Computed values

Task: estimate the HSE06 on r2SCAN geometries result for a Zn atom (bonded to 5 O; 3.60 Å from the defect) at an O vacancy holding one H (charge -1; as H on metal; the missing O was bonded to 3 In and 1 Ga; nearest metals Ga at 1.5 Å, Zn at 1.9 Å, Ga at 2.2 Å, Zn at 3.2 Å and Ga at 3.3 Å) in InGaZnO4 in the amorphous state (remark: such values missed their lab check; a learned potential made the glass; metals trap two of the electrons, and in HSE06 such forms are almost never as stable as charge +1).
Answer: ⁶⁷Zn quadrupolar coupling constant C_Q 17.8 MHz